| Crystal | Space group | Method | Remark | Result |
|---|---|---|---|---|
| Al-La-Cu compound Al₂LaCu | F4̄3m | MACE-MPA-0 (machine-learned potential) | doubtful: the cell is unstable against strain in DFT | elastic constant C11 104.4 GPa; elastic constant C12 49.74 GPa; elastic constant C44 -34.08 GPa |
| WPt2Ni | I4/mmm | EAM (force field) | - | elastic constant C11 221.9 GPa; elastic constant C12 222.8 GPa; elastic constant C13 206.2 GPa; elastic constant C33 296.0 GPa; elastic constant C44 78.40 GPa |
| Hf-Rh-Cu-Sn compound HfRhCuSn | F4̄3m | SevenNet-0 (machine-learned potential) | - | elastic constant C11 148.6 GPa; elastic constant C12 165.7 GPa; elastic constant C44 26.52 GPa |
| magnesium tin sulfide MgSn₂S₃ | I4/mmm | PBEsol | - | elastic constant C11 101.0 GPa; elastic constant C12 53.75 GPa; elastic constant C13 20.71 GPa; elastic constant C33 88.64 GPa; elastic constant C44 -15.72 GPa |
| In₅BAs₂Sb₄ | P3m1 | PET-OMat-S (machine-learned potential) | doubtful: the cell is unstable against strain in DFT | elastic constant C11 -457.2 GPa; elastic constant C12 545.1 GPa; elastic constant C13 27.75 GPa; elastic constant C33 83.59 GPa; elastic constant C44 -13.12 GPa |
| Mo-Zn compound MoZn₂ | R3̄m | PBEsol | doubtful: the cell is unstable against strain in DFT | elastic constant C11 174.6 GPa; elastic constant C12 205.9 GPa; elastic constant C13 81.19 GPa; elastic constant C33 273.6 GPa; elastic constant C44 70.03 GPa |
| rubidium lanthanum silver iodide Rb₂LaAgI₆ | P3̄m1 | PET-MAD-S 1.6 (machine-learned potential) | doubtful: the cell is unstable against strain in DFT | elastic constant C11 25.64 GPa; elastic constant C12 11.06 GPa; elastic constant C13 8.49 GPa; elastic constant C33 23.23 GPa; elastic constant C44 0.24 GPa |
| silver tantalum oxide Ag₇TaO₆ | R3 | MACE-MPA-0+D3(BJ) (machine-learned potential) | - | elastic constant C11 98.97 GPa; elastic constant C12 74.98 GPa; elastic constant C13 61.92 GPa; elastic constant C33 72.59 GPa; elastic constant C44 7.28 GPa |
| PtGaAgZn | P4mm | PET-MAD-S 1.6 (machine-learned potential) | - | elastic constant C11 158.6 GPa; elastic constant C12 55.95 GPa; elastic constant C13 75.52 GPa; elastic constant C33 120.5 GPa; elastic constant C44 -8.26 GPa |
| Cu-Co compound Cu₃Co | R3̄m | PET-OMat-S (machine-learned potential) | - | elastic constant C11 256.7 GPa; elastic constant C12 116.5 GPa; elastic constant C13 80.56 GPa; elastic constant C33 309.5 GPa; elastic constant C44 32.09 GPa |
| Cs2RbInF6 | R-3 | PBEsol | doubtful: the cell is unstable against strain in DFT | elastic constant C11 36.69 GPa; elastic constant C12 37.43 GPa; elastic constant C13 23.69 GPa; elastic constant C33 41.89 GPa; elastic constant C44 -3.00 GPa |
| AgZn2Al | I-4m2 | PET-OMat-S (machine-learned potential) | - | elastic constant C11 111.8 GPa; elastic constant C12 59.18 GPa; elastic constant C13 58.83 GPa; elastic constant C33 108.6 GPa; elastic constant C44 0.03 GPa |